Simulation summary

crystal  case  theory  remark  activation barrier relative to the adsorbed state [eV]
bare TiN(100)  reaction Ru(tmm)(CO)3 → Ru(tmm)(CO)2* + CO* (Ru(tmm)(CO)3 = tricarbonyl(trimethylenemethane)ruthenium) at a full inhibitor layer of acetylacetone (enol) (bound by Hacac → C5H7O2* + ½ H2; 3.4 per nm²), 1.78 nm² cell  r2SCAN+rVV10  not checked against measurements; from a constrained structure, not a true saddle; its electronic state is in doubt  3.20